DFT results

molybdenum (Im-3m), Ti_Mo + C_i defect complex, 108-site supercell, 1.93 Å apart, sharing 4 host neighbours, C beside 5 Mo by DFT (r2SCAN) => shortest C-Mo distance 1.95 Å